potassium nitride in P6<sub>3</sub>/mcm, P atom occupying a N lattice site (PN), doped with 16.7% phosphorus / DFT (r2SCAN) / density of states within about 0.4 eV of the Fermi level: 0.774 states/eV per atom
CaPtAl in Pnma, (100) slab, 10.6 Å thick / WC / work function: 3.66 eV